Computed values

Q: What does r2SCAN+rVV10 give for anatase TiO2:Be,Ta (1 Be and 2 Ta at Ti sites, 16-formula-unit cell) (lowest in energy of the arrangements tried, cell shape and volume relaxed, space group P1) (remark: not checked against measurements)?
A: The shortest lattice constant is 3.797 Å, the middle lattice constant is 3.797 Å, the longest lattice constant is 9.518 Å, the volume per formula unit is 34.31 Å³ and the largest displacement from an ideal site is 0.88 Å.

Q: What does r2SCAN+rVV10 give for an α-PbO2-type (TiO2)_8 cell with 6 Ti → Sn (one quasi-random cell, stress-free, space group Pc) (remark: not checked against measurements; the α-PbO2-type cell's phonons weren't tested)?
A: The shortest lattice constant is 4.686 Å, the middle lattice constant is 5.133 Å, the longest lattice constant is 5.694 Å, the volume per formula unit is 34.24 Å³ and the largest displacement from an ideal site is 0.13 Å.

Q: What does r2SCAN+rVV10 give for Ce-substituted brookite TiO2 (4 Ce replacing Ti per 8 formula units) (single SQS, zero stress, space group P1) (remark: not checked against measurements; the brookite cell is partly reconstructed; the brookite cell's phonons weren't tested)?
A: The shortest lattice constant is 5.386 Å, the middle lattice constant is 5.653 Å, the longest lattice constant is 10.275 Å, the volume per formula unit is 38.98 Å³ and the largest displacement from an ideal site is 0.98 Å.

Task: estimate the r2SCAN+rVV10 result for Sn-doped anatase TiO2 (7 Sn replacing Ti per 8 f.u.) (SG P-42m, 1 SQS cell, unstressed) (remark: not checked against measurements).
Answer: shortest lattice constant 3.959 Å, middle lattice constant 3.959 Å, longest lattice constant 10.170 Å, volume per formula unit 39.85 Å³ and largest displacement from an ideal site 0.12 Å

Task: estimate the r2SCAN+rVV10 result for the anatase polymorph of TiO2 with 2 O-site vacancies and substitution of 4 Ti by In per 8 formula units (most stable of the configurations tested, unstressed C2/m structure) (remark: not checked against measurements; the anatase cell is partly reconstructed).
Answer: shortest lattice constant 3.592 Å, middle lattice constant 4.001 Å, longest lattice constant 10.727 Å, volume per formula unit 37.34 Å³ and largest displacement from an ideal site 1.24 Å

Q: What does r2SCAN+rVV10 give for the 8-formula-unit brookite TiO2 cell containing 2 Bi in place of Ti and 1 vacant O site (lowest in energy of the arrangements tried, cell shape and volume relaxed, space group P1) (remark: not checked against measurements; the brookite cell is partly reconstructed; the brookite cell's phonons weren't tested)?
A: The shortest lattice constant is 5.196 Å, the middle lattice constant is 5.527 Å, the longest lattice constant is 9.903 Å, the volume per formula unit is 35.17 Å³ and the largest displacement from an ideal site is 1.18 Å.

Task: estimate the r2SCAN+rVV10 result for brookite TiO2 with 2 Gd for Ti and 1 O vacancy in 8 formula units (lowest arrangement found, stress-free, space group P-1) (remark: not checked against measurements; the brookite cell is partly reconstructed; the brookite cell's phonons weren't tested).
Answer: shortest lattice constant 5.036 Å, middle lattice constant 5.245 Å, longest lattice constant 10.307 Å, volume per formula unit 33.67 Å³ and largest displacement from an ideal site 1.14 Å

Task: estimate the r2SCAN+rVV10 result for anatase TiO2:Er,Ta (1 Er and 1 Ta at Ti sites, 8-formula-unit cell) (lowest in energy of the arrangements tried, cell shape and volume relaxed, space group P1) (remark: not checked against measurements).
Answer: shortest lattice constant 3.788 Å, middle lattice constant 3.842 Å, longest lattice constant 10.027 Å, volume per formula unit 36.48 Å³ and largest displacement from an ideal site 0.48 Å

Task: estimate the r2SCAN+rVV10 result for the anatase polymorph of TiO2 with 2 O-site vacancies and substitution of 4 Ti by Y per 8 formula units (most stable of the configurations tested, unstressed C2/c structure) (remark: not checked against measurements; the anatase cell is probably only metastable; the anatase cell is partly reconstructed).
Answer: shortest lattice constant 3.663 Å, middle lattice constant 3.988 Å, longest lattice constant 10.921 Å, volume per formula unit 39.79 Å³ and largest displacement from an ideal site 1.63 Å